Simulation summary

1. SbGaO2Se in P4mm, +1.5% biaxial strain in the (001) plane: r²SCAN0 onset of the high-absorption region (α ≥ 10/μm) 3.848 eV, optical reflectivity at a wavelength of 589 nm 20.90 %, RI at 589 nm 2.684, extinction coefficient κ (λ = 589 nm) 0.000, RI at 193 nm 2.503, extinction coefficient κ (λ = 193 nm) 1.849